DFT results

We ran RPBE//rev-vdW-DF2 on the Al(C₂H₅)₃ + ScI₃ → Al(C₂H₅)₃I + ScI₂ reaction with all species adsorbed on Al/Sc-terminated Al₃Sc(111) (remark: this method puts whole depositions too far uphill) and found that its reaction energy (each species adsorbed separately) is 0.78 eV.
When a free-standing 1.02 nm diameter [001] nanowire of MoSi2 [I4/mmm] (48 atoms per repeat, as Mo16Si32) is calculated with RPBE on rescaled r²SCAN geometries, the density of states at the Fermi level is 0.426 states/(eV atom).
We ran rev-vdW-DF2 on the band of the bend of SiH bonded to B and two Si (mixed with the rock of BH2 bonded to two Si; the higher in wavenumber of 2 such; one mode per cell) at the reacting site after the step BH3(g) + H* → BH2* + H2(g) (at a surface Si atom) on (2×1) phase of H-covered Si(001) (2.4 nm² cell) (remark: not checked against measurements; the product may have lower forms) and found that its infrared intensity (per cell, field normal to the surface) is 0.0 km/mol.
When the gas-phase ligand exchange NbI5 + Si2H6 → NbHI4 + SiH3SiH2I is calculated with transition-state theory with Eckart tunneling on ωB97M-V//ωB97X-D3(BJ) (remark: not checked against measurements), the log10 of the rate constant in cm³ molecule⁻¹ s⁻¹ (100 °C, high-pressure limit) is -22.3, the log10 of the rate constant in cm³ molecule⁻¹ s⁻¹ (200 °C, high-pressure limit) is -20.8, the log10 of the rate constant in cm³ molecule⁻¹ s⁻¹ (300 °C, high-pressure limit) is -19.7 and the log10 of the rate constant in cm³ molecule⁻¹ s⁻¹ (400 °C, high-pressure limit) is -19.0.